Ti2TaN3 (space group Immm)
functional: DFT (PBEsol)
remark: without LO-TO splitting
highest optical phonon frequency at Γ: 595 cm^-1

SrCa2Sb2 (space group P-3m1)
functional: PET-OMAD-S (machine-learned potential)
remark: without LO-TO splitting
highest optical phonon frequency at Γ: 189 cm^-1